| Formula | Case | Method | Remark | Result |
|---|---|---|---|---|
| low-cristobalite SiO2(101) carrying 4.9 single (Q³) SiOH groups per 100 Å² | reaction O-GeCl3* + H2O → O-GeCl2(OH)* + HCl (co-reactant's ligand exchange; following O-H* + GeCl4 → O-GeCl3* + HCl; the grafted Ge is bonded to one O of the surface), 1.63 nm² cell | HSE06-D3(BJ)//r²SCAN+rVV10 | - | vacuum-referenced LUMO level of the slab after the step and desorption of any gaseous product -2.25 eV |
| Ge(100)-(2×1) surface with one SH and one H per dimer (all SH on the same side of the dimer row) | etch step (*Ge)2(*GeH)Ge(SH) + HF(g) → (*Ge)2(*GeH)GeF + H2S(g) (HF replacing SH), at the Ge that starts bonded to S at 2.27, Ge at 2.45, Ge at 2.46 and Ge at 2.51 Å, whose 2.27 Å bond breaks, 1.28 nm² cell | r²SCAN+rVV10 | its k-points omit Γ, so the gap may be too wide | vacuum-referenced energy of the slab's lowest unoccupied state after reaction and desorption of any volatile product -4.07 eV |
| hydrogen-passivated Si(100)-2×1 surface with one hydrogen atom on each dimer atom | etch step (*Si)2(*SiH)Si• + HBr(g) → (*Si)2(*SiH)SiBr + H(g) (the dangling bond taking Br from HBr), 1.18 nm² cell | HSE06-D3(BJ)//r²SCAN+rVV10 | its k-points omit Γ, so the gap may be too wide | vacuum-referenced energy of the slab's lowest unoccupied state after reaction and desorption of any volatile product -3.61 eV |